DFT results

Task: estimate the HSE06 on r2SCAN geometries result for an In atom (neighbours O at 2.13, 2.14, 2.18, 2.23 and 2.24 Å; H at 1.95 Å; nearest metal Zn at 3.29 Å; 1.95 Å from the defect) at an O vacancy holding one H (charge -1; as H on metal; the missing O was bonded to 4 In; nearest metals In at 2.0 Å, In at 2.2 Å, In at 2.3 Å, In at 2.6 Å and Zn at 3.5 Å) in amorphous In-Zn mixed oxide with a molar In-to-Zn ratio of 2:1 (remark: such values missed their lab check, which had only other elements; a learned potential made the glass; it may ionize in a larger cell; metals trap two of the electrons, and in HSE06 such forms are almost never as stable as charge +1).
Answer: C_Q(¹¹⁵In) -189 MHz and EFG asymmetry parameter η 0.67

Q: What does LAK on r2SCAN geometries give for an O atom (bonded to 2 Ga and 1 Zn; 3.85 Å from the defect) (the lower in coupling of 2 such) at interstitial H (charge +1; as a hydroxyl; nearest metals Zn at 2.4 Å, Zn at 2.5 Å, Ga at 2.6 Å, Zn at 2.7 Å and Ga at 3.0 Å) in amorphous Ga-Zn oxide (Ga:Zn = 2:1) (remark: such values missed their lab check; a learned potential made the glass; includes a lasting rearrangement of the glass; the sign means little, as η is near 1)?
A: The ¹⁷O quadrupolar coupling constant C_Q is -2.71 MHz.